LaTaN₂O (Ima2, no. 46) was studied in PBEsol (remark: without LO-TO splitting), where its highest-frequency Γ mode without LO–TO splitting equals 899 cm^-1.
Within r2SCAN, Y2ZnIn (P4/mmm) (remark: without LO-TO splitting) is found to have a highest-frequency Γ mode without LO–TO splitting of 156 cm^-1.
Within r2SCAN, Cd₅S₂Se₂Te (Imm2, no. 44) (remark: without LO-TO splitting) is found to have a highest-frequency Γ mode without LO–TO splitting of 267 cm^-1.
Within PET-OMat-S+D3(BJ) (machine-learned potential), Ga₂Al₂BP₅ (R3m, no. 160) (remark: without LO-TO splitting) is found to have a highest-frequency Γ mode without LO–TO splitting of 713 cm^-1.
Within r2SCAN+D3(BJ), KNbS3 (R-3) (remark: without LO-TO splitting) is found to have a highest-frequency Γ mode without LO–TO splitting of 408 cm^-1.
Sc₂SnSb (R-3m, no. 166) was studied in SevenNet-0 (machine-learned potential) (remark: doubtful: it relaxed to a cell whose proportions differ from the given one's by over 8%; without LO-TO splitting), where its highest-frequency Γ mode without LO–TO splitting equals 208 cm^-1.
RbNaMg₂P₂ (P4mm, no. 99) was studied in PBEsol (remark: without LO-TO splitting), where its highest-frequency Γ mode without LO–TO splitting equals 346 cm^-1.
AgHgSbO₄ (I-4, no. 82) was studied in PBEsol (remark: without LO-TO splitting), where its highest-frequency Γ mode without LO–TO splitting equals 653 cm^-1.